Simulation summary

When Cu substituting for Au (Cu<sub>Au</sub>) (next to 11 Au and 1 Ti) in Au<sub>8</sub>Ti [I4/mmm] (site fraction 1/24) is calculated with DFT-LDA (remark: doubtful: it includes the strain energy of another functional's geometry), the substitution energy is 0.11 eV. We ran DFT (PBEsol) on Zr substituting for Ti (site 1 of 2) in hexagonal BaTiO3 [P63/mmc] (1 in 6) and found that its substitution energy is -0.73 eV. We ran SevenNet-0 (machine-learned potential) on Cs substituting for Rb (Cs<sub>Rb</sub>) in rubidium hexaiodopalladate [Fm-3m] (site fraction 1/8) and found that its substitution energy is -0.17 eV. When Bi substituting for Sn (next to 6 Pd and 3 Pt) in PdPtSn [P-62m] (1 in 9) is calculated with SCAN+rVV10 (remark: doubtful: it includes the strain energy of another functional's geometry), the substitution energy is 1.21 eV. We ran r2SCAN meta-GGA on Br substituting for O (Br<sub>O</sub>) in Ag<sub>3</sub>NO<sub>3</sub>Se [R3c] (site fraction 1/12) and found that its substitution energy is 1.16 eV. When Zr substituting for Y (Zr<sub>Y</sub>) (next to 3 As, 2 Bi and 1 Se) in BiY<sub>4</sub>As<sub>2</sub>Se [P2/m] (site fraction 1/16) is calculated with rev-vdW-DF2 (remark: doubtful: it includes the strain energy of another functional's geometry), the substitution energy is 1.34 eV. We ran r2SCAN+SOC on As substituting for Si (As<sub>Si</sub>) in Zn<sub>2</sub>Rh<sub>4</sub>HfSi [P4/mmm] (site fraction 1/4) (remark: doubtful: it includes the strain energy of another functional's geometry) and found that its substitution energy is 1.40 eV. We ran HSE06 hybrid DFT on substitutional As (As<sub>Ti</sub>) (11-fold site) in ω-titanium (site fraction 1/36) (remark: doubtful: it includes the strain energy of another functional's geometry) and found that its substitution energy is -1.43 eV. We ran r2SCAN+rVV10+SOC on Pb substituting for In (Pb<sub>In</sub>) in InZn<sub>2</sub>AuLa [I-4m2] (site fraction 1/5) (remark: doubtful: it includes the strain energy of another functional's geometry) and found that its substitution energy is 0.30 eV. When Mn substituting for Cd (site 2 of 4) in Mg2Cd4S5Se [Cm] (1 in 12) is calculated with r2SCAN meta-GGA, the substitution energy is -0.52 eV. We ran PET-MAD-S 1.6 (machine-learned potential) on Mg substituting for Al (Mg<sub>Al</sub>) in D03 AlCu<sub>3</sub> (site fraction 1/8) and found that its substitution energy is 0.64 eV. When As substituting for N in Ba3NF3 [P21/m] (1 in 4) is calculated with MACE-MPA-0 (machine-learned potential), the substitution energy is -0.53 eV.